compound, space group, case, theory, largest spin moment on one atom [μB]
Mo2NbTe6, "C2/m, No. 12", constrained to the Mo2VTe6 lattice, HSE06, 0.034
CoZrO3, "R-3, No. 148", -, r²SCAN, 2.638